- a-InGaZnO4, O atom (bonded to 2 Ga and 1 Zn; 2.59 Å from the defect) at interstitial H (charge -1; as H on metal; nearest metals In at 1.9 Å, In at 2.2 Å, Ga at 2.6 Å, Ga at 2.6 Å and Zn at 2.8 Å): LAK on r2SCAN geometries (remark: such values missed their lab check; a learned potential made the glass; usually not the lowest form at this charge) oxygen-17 quadrupolar coupling C_Q 4.85 MHz